ZnEt2 adsorbed on GaN(0001), with OH on three in four of the top Ga atoms and H2O on the rest, coverage 0.95 per nm², intact
functional: rev-vdW-DF2//r²SCAN+rVV10
remark: not checked against measurements; the slab has an unscreened polarization field; the surface is metastable, as it has a lower form
energy of adsorption, negative when adsorption is favorable: -0.28 eV

InMe3 adsorbed on bare rutile TiO2(110), non-dissociative adsorption, θ = 0.87 nm⁻²
functional: ωB97M-V//r²SCAN+rVV10
remark: not checked against measurements; depends on the slab's thickness; at best metastable, as a reacted form is lower in r2SCAN+rVV10
energy of adsorption, negative when adsorption is favorable: -1.05 eV

RuCpEt(CO)2 adsorbed on amorphous SiO2 with 4.1 Si-CH3 per nm², non-dissociative adsorption, θ = 0.69 nm⁻²
functional: HSE06-D3//r²SCAN+rVV10
remark: not checked against measurements; one small patch, and a learned potential made the glass
energy of adsorption, negative when adsorption is favorable: -0.70 eV

Hf(NMe2)4 adsorbed on bare β-Ga2O3(010), non-dissociative adsorption, θ = 0.73 nm⁻²
functional: rev-vdW-DF2//r²SCAN+rVV10
remark: not checked against measurements; partly dissociated, with a bond stretched by over 18%; the surface is metastable, as it has a lower form; a bond of the surface opens
energy of adsorption, negative when adsorption is favorable: -4.76 eV

SnCl₄ on H-covered Ru(0001) (θ_H = 1 ML, fcc hollows), non-dissociative adsorption, θ = 0.99 nm⁻²
functional: r²SCAN+rVV10
remark: not checked against measurements
energy of adsorption, negative when adsorption is favorable: -0.49 eV

CF₃ on an otherwise clean Mo(110) surface, non-dissociative adsorption, θ = 0.89 nm⁻²
functional: rev-vdW-DF2
remark: the same calculation in r2SCAN+rVV10 missed its lab check
energy of adsorption, negative when adsorption is favorable: -2.54 eV

CH₄ at the mono-H-terminated Si(111) surface, one H per topmost Si, non-dissociative adsorption, θ = 0.87 nm⁻²
functional: CCSD(T)-corrected RPA+rSE//r²SCAN+rVV10
remark: not checked against measurements
energy of adsorption, negative when adsorption is favorable: -0.08 eV

atomic Cl adsorbed on hydroxylated monoclinic HfO2(-111), with 2.3 terminal OH, 2.3 bridging OH and 2.3 H2O per nm², 0.76/nm² coverage
functional: RPBE-D3//r²SCAN+rVV10
remark: not checked against measurements
energy of adsorption, negative when adsorption is favorable: -1.11 eV
ΔE_ads relative to ½ Cl₂(g): 0.19 eV